DFT results

Compound; Symmetry; Theory; Transverse speed of sound in a polycrystal [km/s]; Elastic Debye temperature [K]
orthorhombic Al2PAs; Pmn21; PBEsol; 3.723; 443.0
Be2ZnCdSe4; Pm; PET-OMat-S (machine-learned potential); 2.492; 296.9
IrPt3; Pmmm; r2SCAN; 2.084; 282.8
orthorhombic GaLiSTe; I212121; PBEsol; 2.086; 240.5
cubic Al4PdRu3; Im-3m; PET-OMAD-S (machine-learned potential); 3.615; 506.2
tetragonal AlIn2NP2; I-4m2; HSE06; 3.170; 386.7
TaMoAs2; Imm2; LDA; 3.132; 411.1
Zn3S2Te; Imm2; PBEsol; 2.487; 296.1
cubic In4As3P; Pm-3m; PET-OMAD-S (machine-learned potential); 2.038; 242.1
monoclinic Sr5BaS2Se4; C2/m; PET-OMAD-S (machine-learned potential); 2.467; 263.6
orthorhombic PdAgTa; Ama2; r2SCAN; 2.033; 269.3
monoclinic Zr3CaSr2N6; C2/m; PBEsol; 4.572; 626.3
orthorhombic MoTaCN; Pmm2; PBEsol; 4.601; 693.5
monoclinic GaIn2NaBr4; P2/m; PBEsol; 1.336; 142.4
tetragonal Sn2Ti5Zr; I4/mmm; PBEsol; 2.535; 323.2
rhombohedral Al7As5Sb2; R3m; PBEsol; 3.019; 344.0